* Y at the Σ3 (110) twist grain boundary in bcc Mo, substituting on the most open Mo site, one solute atom per 0.84 nm²: r2SCAN meta-GGA (remark: this method missed its lab check) segregation energy relative to a substitutional site in bulk Mo (negative = favorable segregation) -0.05 eV
* Pt at the coincidence interface of Mo(110) with Ti-terminated TiN(111), one solute atom per 0.98 nm², matched at 14:13 surface cells, rotated by 0.8°, TiN strained by 0.2% and -2.7%: DFT (PBEsol) (remark: not checked against measurements; an idealized interface, with no sites tried inside the TiN) segregation energy at the most stable site, relative to a substitutional site in bulk Mo (negative = favorable segregation) -0.97 eV